Computed values

When an O atom (bonded to 1 In and 3 Zn; 3.48 Å from the defect) at an O vacancy holding one H (charge -1; as H on metal; the missing O was bonded to 3 In and 1 Zn; nearest metals In at 1.6 Å, In at 2.0 Å, Zn at 2.3 Å, In at 2.7 Å and In at 3.6 Å) in amorphous In-Zn mixed oxide with a molar In-to-Zn ratio of 1:3 is calculated with DFT (r2SCAN) (remark: such values missed their lab check; a learned potential made the glass; it may ionize in a larger cell; metals trap two of the electrons, and in HSE06 such forms are almost never as stable as charge +1), the NQCC C_Q for ¹⁷O is 3.88 MHz and the electric field gradient asymmetry parameter is 0.59.

We ran HSE06 on r2SCAN geometries on a Ga atom (bonded to 4 O; 3.13 Å from the defect) at interstitial H (charge -1; as H on metal; nearest metals In at 1.9 Å, In at 2.1 Å, Zn at 2.7 Å, Zn at 2.9 Å and In at 3.1 Å) in amorphous In-Ga-Zn oxide (In:Ga:Zn = 5:1:6) (remark: such values missed their lab check; a learned potential made the glass; usually not the lowest form at this charge; the sign means little, as η is near 1) and found that its C_Q (e²qQ/h) of ⁷¹Ga is 11.2 MHz.

We ran RPBE on r2SCAN geometries on the Li_Zr defect in hexagonal B2 Zr1 [P6/mmm] (chemical potentials bounded by the elemental phases or spontaneous vacancy formation, competing compounds not considered) (remark: not checked against measurements; may not be converged with the cell's size) and found that its Li impurity formation energy in the Zr-rich limit, referenced to bulk Li is 2.90 eV and its Li impurity formation energy in the B-rich limit, referenced to bulk Li is -0.09 eV.

We ran hybrid DFT (HSE06) on Al on Sn's site next to Nb on Sn's site in rutile SnO2 [P42/mnm] (in its lowest form at each charge) (remark: not checked against measurements) and found that its ΔV_rel (q = +1, EF = EV) is -8.8 Å3 and its relaxation volume for q = +1, EF at the CBM is 0.0 Å3.

We ran DFT-PBEsol on a rutile TiO2 supercell (16 formula units) with 1 B and 1 Ta substituting for Ti atoms (most stable of the configurations tested, unstressed P1 structure, axes as in ideal rutile with a ≤ b) (remark: not checked against measurements; the rutile cell can't hold a distortion that may lower it) and found that its cell parameter a is 4.597 Å, its lattice parameter b is 4.638 Å, its cell length c is 2.935 Å, its volume per f.u. is 31.29 Å3 and its maximum angular distortion of the unit cell from 90° is 0.3 °.

When F on an interstitial site at the 90° (edge) 1/2⟨111⟩ dislocation in cubic Ta [Im-3m] (slip vector 1/2⟨111⟩ on (110), line sense along ⟨112⟩, one defect per 8.0 Å of dislocation length) is calculated with RPBE on PBEsol geometries (remark: the same calculation in r2SCAN missed its lab check), the segregation energy to the dislocation, sign chosen so that positive means attraction is 0.90 eV.

We ran PBEsol ΔSCF on r2SCAN+rVV10 geometries on a C atom (in a molecule with no bond to the surface; bonded to N and 3 C; one of 2 alike) of intact adsorbed W(NtBu)2(NMe2)2 on (101)-oriented α-cristobalite SiO2 with surface concentrations of 2.4 × 10¹⁴ OSi(CH3)3/cm² and 2.4 × 10¹⁴ OH/cm² (θ = 0.61 nm⁻²) (remark: its lab check passed, but had no case like this; one of several forms of this termination) and found that its binding energy Eb of the carbon 1s level with respect to the vacuum level of the surface without adsorbates (calibrated to one measured line) is 290.49 eV.

When an ordered monolayer of the phosphonic acid C4H11O3P (R-PO(OH)2 → RPO3H* + H*, R = butyl, H* on a surface anion) on uncoated MgO(100) substrate (1-molecule cell, 3.79 molecules/nm²) is calculated with optB88-vdW on rev-vdW-DF2 geometries (remark: this kind of calculation missed its lab check; such changes were mostly too negative), the coating-induced work function change Δφ from the vacuum level shift under flat-band conditions is 1.01 eV.

When a short-circuited capacitor of tetragonal P4mm PbZr0.5Ti0.5O3(001) with Co-terminated CoAl(001) electrodes (16 cation planes thick, ending in (Zr,Ti)O2 below and PbO above, ordered alloy, CsCl-type CoAl strained to fit the film, abrupt single-domain model, polarized toward the top interface, at the interface that the polarization points away from) is calculated with r2SCAN+rVV10 (remark: not checked against measurements), the interfacial O–Co contact density (O in the film, Co in the electrode) is 12.6 per nm², the shortest distance from a film oxygen atom to an electrode cobalt atom is 1.85 Å, the average O–Co contact length (O in the film, Co in the electrode) is 1.85 Å, the interfacial Zr–Co contact density (Zr in the film, Co in the electrode) is 12.6 per nm², the shortest distance from a film zirconium atom to an electrode cobalt atom is 2.88 Å and the average Zr–Co contact length (Zr in the film, Co in the electrode) is 2.95 Å.

We ran DFT (r2SCAN) on a Ga atom (bonded to 5 O; 3.63 Å from the defect) at an O vacancy with one H 2.1 Å away (charge -1; as H on metal; the missing O was bonded to 1 In, 1 Ga and 1 Zn; the metals nearest to the vacant site are Zn at 1.5 Å, Ga at 1.6 Å, In at 2.4 Å, Ga at 3.1 Å and Zn at 3.3 Å) in amorphous In-Ga-Zn oxide (In:Ga:Zn = 1:3:2) (remark: not checked against measurements; a learned potential made the glass; the structure isn't a minimum in HSE06; metals trap two of the electrons, and in HSE06 such forms are almost never as stable as charge +1; without the cell's charged background, about 0.2 eV higher per unit of positive charge; with the core hole its sign may differ) and found that its initial-state gallium 1s core-electron binding energy minus its mean value in the film without defects is 0.00 eV and its initial-state Ga 1s core-level shift (CLS) from the same atom's binding energy in the pristine structure is 0.04 eV.

We ran a mean-field microkinetic model on RPBE//rev-vdW-DF2 (worse than guessing on published processes) on the thermal ALD process for Ti5Si3 with Ti(CH3)Cl3 as the first precursor and Si3H8 as the second reactant on Si- and Ti-co-terminated Ti5Si3(0001) (doses: 10 Pa for 2 s then 100 Pa for 10 s, with 5 s purges) (remark: this model missed its lab check; growth from the precursor alone may be false; the model has no sink for the precursor's carbon, so any that stays limits growth; saturation is unsure, as dense layers rebuild the surface; no growth of Ti5Si3, with solid C favoured; that may be false, as this functional puts deposition too far uphill) and found that its net Si GPC at 400 °C is 0.00 atoms/nm² and its net Ti GPC at 400 °C is 0.00 atoms/nm².

We ran DD-r2SCAN on the v_Si–Al_Si complex in 4H-SiC (hk configuration on Si sites, total magnetic moment 3 μ_B for q = -2 and 2 μ_B for q = -3) (remark: the spin is unsure; the pair isn't bound at some charges; such barriers missed their lab check, and real ones can be far lower) and found that its ΔEb for e⁻ capture (Marcus), initial charge state -2 is 0.04 eV.

When the protolytic elimination of HCl from MoOCl3 + H2O2 to form MoO(OOH)Cl2 in the gas phase is calculated with collision-limit rate theory on r2SCAN-D4//ωB97X-D3(BJ) (remark: the same calculation in ωB97M-V missed its lab check on rates; no saddle was found, and the real rate may be far lower; a second search found a slower path, over a saddle), the upper limit to log₁₀ k at 100 °C (high-pressure limit, k in cm³ molecule⁻¹ s⁻¹) is -9.4, the upper limit to log₁₀ k at 200 °C (high-pressure limit, k in cm³ molecule⁻¹ s⁻¹) is -9.4, the upper limit to log₁₀ k at 300 °C (high-pressure limit, k in cm³ molecule⁻¹ s⁻¹) is -9.5 and the upper limit to log₁₀ k at 400 °C (high-pressure limit, k in cm³ molecule⁻¹ s⁻¹) is -9.5.

We ran HSE06-D3(BJ)//r2SCAN+rVV10 on the reaction HfH* + 3 F* → Hf vacancy + HfHF3(g) at a top Hf atom (originally bonded to 6 F; already out on the surface, 6.3 Å from its lattice site) on fluorinated monoclinic HfO2(-111), with 18.3 F per nm² (in a rebuilt form of the surface, 1.31 nm² cell) (remark: not checked against measurements; the surface has many rebuilt forms, and lower ones may exist; the surface is metastable, as it has a lower form) and found that its desorption energy of the volatile etch product is 2.33 eV.

When a surface Cu atom (bonded to O, and to N of the adsorbate; 0.6 Å below the adsorbate-free surface's top heavy atom) beside intact adsorbed aniline on bare Cu2O (111) substrate (θ = 0.81 nm⁻²) is calculated with r2SCAN ΔSCF on r2SCAN+rVV10 geometries (remark: its lab check passed, but had no case like this; another termination may be more stable; the surface is metastable, as it has a lower form; includes a rearrangement of the slab; its calibration, in a metal, may not carry over; less sure for a transition metal in a compound), the binding energy Eb of the copper 2p3/2 level with respect to the vacuum level of the surface without adsorbates (calibrated to one measured line) is 937.86 eV.

When the W_In defect in hexagonal InN (charge state +3) is calculated with hybrid DFT (HSE06) (remark: from a small supercell, whose images affect the defect strongly), the W self-force constant along the softest principal axis is 44.4 eV/Å², the middle eigenvalue of the on-site force-constant matrix of W is 45.5 eV/Å² and the on-site spring constant k_max of tungsten in the direction of greatest stiffness is 45.5 eV/Å².

We ran harmonic transition-state theory on RPBE//rev-vdW-DF2 on the elementary step Mo(CO)6* → Mo(CO)5* + CO* on the Si-terminated tetragonal MoSi2(112) slab bearing 4.8 CH3 species per nm² (simulation cell of 1.65 nm² in the surface plane) (remark: the surface itself rearranges; the layer rearranges into a higher form than its reference, and a lower one may exist; may be too fast, as any rise to the separated fragments isn't counted) and found that its log10 of the reactive sticking probability at 300 °C, assuming no blocking by the layer is -49.9.

We ran DD-PBE0 on HSE06 geometries on the N_i–Y_Al complex in w-AlN (+1 charge state, S = 1, near-C1 symmetry) and found that its total spin-up minus spin-down population of the Al atoms is 0.12 electrons, its total spin-up minus spin-down population of the N atoms is 1.83 electrons and its total spin-up minus spin-down population of the Y atoms is 0.05 electrons.

We ran DFT (r2SCAN) on an O atom (bonded to 2 In and 2 Zn; 3.49 Å from the defect) at an O vacancy with one H 2.9 Å away (charge -1; as H on metal; the missing O was bonded to 1 Ga and 3 Zn; the metals nearest to the vacant site are Zn at 1.7 Å, Ga at 1.7 Å, Zn at 1.7 Å, Zn at 2.6 Å and Zn at 2.9 Å) in amorphous In-Ga-Zn oxide (In:Ga:Zn = 1:3:6) (remark: such values missed their lab check; a learned potential made the glass; metals trap two of the electrons, and in HSE06 such forms are almost never as stable as charge +1) and found that its NQCC C_Q for ¹⁷O is -2.00 MHz and its electric field gradient asymmetry parameter is 0.12.

When a Si atom (bonded to 4 O at 1.62 to 1.64 Å; 5.4 Å from the defect's centre; 4.0 Å into the amorphous SiO2 from the other interface) at interstitial H (charge +1; 4.7 Å into the amorphous SiO2 from the interface) in a stack of SiO2 on Si(001) under 1.5% in-plane biaxial tension is calculated with HSE06 ΔSCF (remark: atoms' shifts narrowly missed their lab check; one small model of the interface; the frozen core made Si's shifts 12% too large in test molecules; includes this model's interface dipole), the ΔBE(Si 2p) vs. the interior mean of defect-free Si is 5.03 eV.

When an O atom (bonded to 3 Ga; 2.83 Å from the defect) at an O vacancy holding one H (charge -1; as H on metal; the missing O was bonded to 1 In and 2 Ga; nearest metals In at 1.8 Å, Ga at 2.0 Å, Ga at 2.2 Å, Ga at 3.3 Å and Ga at 3.5 Å) in amorphous In-Ga oxide (In:Ga = 1:5) is calculated with HSE06 on r2SCAN geometries (remark: such values missed their lab check; a learned potential made the glass; metals trap two of the electrons, and in HSE06 such forms are almost never as stable as charge +1), the NQCC C_Q for ¹⁷O is 5.82 MHz.

When a Cl atom (in ClF2; bonded to 2 F, and to O of the surface) of reacted ClF3 (split into ClF2 (on O and Zn) and F (on Zn)) on pristine wurtzite ZnO(10-10) (θ = 0.75 nm⁻²) is calculated with HSE06 ΔSCF on r2SCAN+rVV10 geometries (remark: its lab check passed, but had no case like this; other products may be lower; less sure, as electrons probably drifted into a level that the hole pulls down; functionals disagree widely), the binding energy Eb of the chlorine 2p3/2 level with respect to the vacuum level of the surface without adsorbates (calibrated to one measured line) is 209.40 eV.

When a Ga atom (bonded to 4 O; to 5 O without the defect; 2.47 Å from the defect) at an O vacancy holding one H (charge +1; as H on metal; the missing O was bonded to 2 Ga and 1 Zn; nearest metals Ga at 2.1 Å, Zn at 2.4 Å, Ga at 2.5 Å, Ga at 2.6 Å and Zn at 3.2 Å) in amorphous Ga-Zn oxide (Ga:Zn = 2:1) is calculated with DFT (r2SCAN) (remark: not checked against measurements; a learned potential made the glass; without the cell's charged background, about 0.2 eV higher per unit of positive charge; with the core hole its sign may differ), the initial-state gallium 1s core-electron binding energy minus its mean value in the film without defects is 0.17 eV and the initial-state Ga 1s core-level shift (CLS) from the same atom's binding energy in the pristine structure is 0.42 eV.

We ran hybrid DFT (HSE06) on the v_O–N_O complex in monoclinic HfO2 (at O sites with 3 Hf neighbors (average 2.08 Å) and 3 Hf neighbors (average 2.08 Å), spin moment 0 μB in the +3 charge state and 1 μB in the +2 charge state, with the +2 charge state in a metastable structure) (remark: one charge is never the lowest (negative U); such values missed their lab check) and found that its Franck–Condon relaxation energy in charge state +3 after a vertical transition from charge state +2 is 1.23 eV, its electron–phonon coupling strength (Huang–Rhys factor) in charge state +3, from the geometry of charge state +2 is 42, its effective phonon energy ħΩ in charge state +3, along the +3/+2 configuration coordinate is 25 meV, its Franck–Condon relaxation energy in charge state +2 after a vertical transition from charge state +3 is 1.19 eV, its electron–phonon coupling strength (Huang–Rhys factor) in charge state +2, from the geometry of charge state +3 is 40 and its effective phonon energy ħΩ in charge state +2, along the +3/+2 configuration coordinate is 25 meV.